First-principles data

tetragonal Ti₃Ir₂Zn (#123) by DFT (r2SCAN) → mean atoms-in-molecules (AIM) charge on Ti 1.43 e, mean atoms-in-molecules (AIM) charge on Ir -1.70 e, mean atoms-in-molecules (AIM) charge on Zn -0.87 e
monoclinic KLiPbCl₄ (#11) by r2SCAN+rVV10 shifted to the HSE06 gap → refractive index nb at 589 nm 1.85, principal refractive index at 589 nm (29° from a) 1.89, n(589 nm) at 11° from c 1.92